Computed values

orthorhombic Ge₂O₈SiSn [Pmmm] by DD-r2SCANH → computed band gap 4.64 eV
Mn2B3 [P63/mmc] by WC → computed band gap 0.00 eV
PrCuAl3 [I4mm], on the lattice of PrAgAl3 by HSE06 → computed band gap 0.00 eV
Bi2Te3 [R-3c] by GGA-PBEsol → computed band gap 0.31 eV [experimental value: Bi2Te3 (R-3m): band gap 0.13 eV (298 K)]
hexagonal Br₂ILi [P6₃/mmc] by HSE06 → computed band gap 1.72 eV
rhombohedral Al₄SSb₄Zn [R3m] by DSH → computed band gap 1.22 eV
CaPbAg4Ge2S8 [P222] by HSE06 → computed band gap 1.54 eV
trigonal Hg₃MgSe₃Te [P3m1], +1.5% equibiaxial strain in (112̄0) by GGA-PBEsol → computed band gap 0.00 eV
monoclinic Lu₂OS₂ [P2₁/c], at 10 GPa by HSE06 → computed band gap 3.61 eV
orthorhombic MgSe₂Zn [Pmc2₁] by r²SCAN → computed band gap 2.51 eV
Li2SrGeSe4 [I-42m], at 0.5 GPa by HSE06 → computed band gap 2.26 eV
cubic BCu₆Ti₂ [Fm3̄m], at the lattice parameters of Ti₂Ir₆B by LDA → computed band gap 0.00 eV
rhombohedral AlB₂O₆Sr [R3̄], at 6 GPa by r²SCAN → computed band gap 0.00 eV
trigonal NaRb₂S₉Ta₃ [P3̄m1] by TM → computed band gap 0.00 eV
monoclinic HfSSe₅Sn₂ [Cm] by HSEsol → computed band gap 0.81 eV
tetragonal TiO₂ (titanium(IV) oxide) [I4₁/amd] by GGA-PBEsol → computed band gap 3.31 eV [experimental value: TiO2 (phase not stated): band gap 3.0 eV (bulk)]